| Crystal | Space group | Case | lab value | Functional | Result |
|---|---|---|---|---|---|
| Fe2BrF5 | Imm2 | - | - | the learned potential PET-OMATPES, at its own relaxed structure and not DFT's | MLIP-relaxed volume 14.65 Å³ per atom; MLIP formation energy (MLIP-relaxed structures) -2.169 eV per atom; MLIP energy above competing phases (MLIP-relaxed structures) 81 meV atom⁻¹ |
| Co3PdF12 | P-1 | - | - | r²SCAN+U | average volume per atom 12.0 Å³ per atom |
| BiMn5Te8 | P3m1 | - | - | r²SCAN+rVV10 | net spin moment 0.00 μB/atom |
| Rb2MgCrCl6 | I4/mmm | - | - | r²SCAN+U+rVV10 | largest atom-resolved magnetic moment 3.45 Bohr magnetons; saturation magnetization 0.19 T; energy of the lowest non-ferromagnetic order relative to the ferromagnetic state 1 meV per magnetic atom |
| VF3 | I4/mcm | - | - | r²SCAN+U | net spin moment 0.50 μB/atom |
| K2YCuSe3 | P21/m | - | - | HSE | heat of formation -1.43 eV per atom |
| Hf4Os5P3 | Amm2 | - | - | r²SCAN | average volume per atom 16.0 Å³ per atom |
| CsNiF4 | Pmma | - | - | r²SCAN+U | net spin moment 0.00 μB/atom |
| NaMn2AsTe | P4mm | - | - | r²SCAN+rVV10 | heat of formation -0.62 eV per atom |
| CsCa2Br5 | I4/mcm | gap: HSE06 | - | the Bethe-Salpeter equation (on r²SCAN's bands) | BSE binding energy of the lowest singlet exciton 0.951 eV; energy separation from S1 to the first bright excitonic state 182 meV; total oscillator strength of the first bright excitonic transition 0.27 per nm³; polarization-maximized oscillator strength of the lowest bright excitonic transition 0.4 per nm³; ΔEST 19.0 meV |
| CsSnBSe3 | P-1 | - | - | r²SCAN | ρ_calc 4.06 g/cm3; energy relative to competing phases 110 meV atom⁻¹; cohesive energy Ec 3.59 eV per atom |
| NaF2(BF4) | C2/m | - | - | r²SCAN | calculated band-gap energy 3.90 eV |
| GdCuAl3 | I4mm | - | - | r²SCAN | largest atom-resolved magnetic moment 7.13 Bohr magnetons; saturation magnetization 0.00 T; absolute DOS spin polarization at EF 0.0 %; energy of the lowest non-ferromagnetic order relative to the ferromagnetic state -1 meV per magnetic atom |
| CoCrO4 | Cmcm | - | - | r²SCAN+U | calculated band-gap energy 1.78 eV |
| pyrite-type CdSe2 | Pa-3 | - | - | HSE | calculated minimum direct band gap 1.68 eV |
| LaVO4 | P4/nbm | NM calculation | - | GGA-PBE | ρ_calc 5.16 g/cm3; cohesive energy Ec 6.65 eV per atom |
| Na2CoGeO4 | Pc | - | - | r²SCAN+U | heat of formation -1.84 eV per atom |
| NbFe6Ga6 | P6/mmm | - | - | r²SCAN | net spin moment 0.00 μB/atom |
| NaPF6 | R-3 | - | - | HSE | calculated band-gap energy 10.12 eV |
| ZnBe3MnS5 | P3m1 | - | - | r²SCAN+rVV10 | net spin moment 0.00 μB/atom |
| Zn2Ga | P-3m1 | - | - | r²SCAN | average volume per atom 15.5 Å³ per atom |
| Zr3Bi | P63/mmc | - | - | r²SCAN | average volume per atom 23.0 Å³ per atom |
| MgZn3Se4 | I-42m | - | - | r²SCAN | net spin moment 0.00 μB/atom |
| VF2 | P-3m1 | - | - | r²SCAN+rVV10 | E_AFM − EFM at the same geometry -21.5 meV per magnetic atom; change in ferromagnetic stabilization energy per 1% increase in volume 0.91 meV per magnetic atom; volume change on going from antiparallel to parallel spin order 1.01 %; moment magnitude with parallel spin alignment relative to that with antiparallel alignment 1.01; unsigned change in the stabilisation energy of parallel over antiparallel spins under +1% volumetric strain 0.91 meV per magnetic atom; magnitude of the volume change needed to make the two magnetic orders degenerate 17.8 % |
| NaAuSb | Pnma | - | - | r²SCAN | heat of formation -0.41 eV per atom |
| CaCuAlP2 | P3m1 | - | - | r²SCAN+rVV10 | net spin moment 0.00 μB/atom |
| Y2PdSi3 | P6/mmm | - | - | GGA-PBE | net spin moment 0.00 μB/atom |
| K2BiBr6 | P21/c | - | - | r²SCAN+rVV10 | net spin moment 0.00 μB/atom |
| BaMg2F6 | P-31m | - | - | HSE | average volume per atom 15.1 Å³ per atom |
| Li2Hg3O3 | Cm | - | - | r²SCAN | heat of formation -0.99 eV per atom |
| MnS | P42/mnm | - | MnS (green, I, Fm-3m): formation enthalpy -48.8 kcal/mol, or -1.06 eV/atom | r²SCAN+rVV10 | heat of formation -1.07 eV per atom |
| Na3Cu2OsO6 | C2/m | - | - | r²SCAN | ρ_calc 6.20 g/cm3; energy relative to competing phases 37 meV atom⁻¹; cohesive energy Ec 4.30 eV per atom |